First-principles data

Crystal	System	Functional	Remark	Surface stress along the cell's 5.09 Å edge (positive if tensile) [N/m]	Surface stress perpendicular to the cell's 5.09 Å edge (positive if tensile) [N/m]	Magnitude of the shear surface stress along the cell's 5.09 Å edge [N/m]
slab model of the monoclinic HfO2 (001) surface (P21/c, free-standing, 6 cation layers)	O → NH substitution, 1 per 26 Å² on each side	r2SCAN+rVV10	not checked against measurements	2.25	4.11	5.32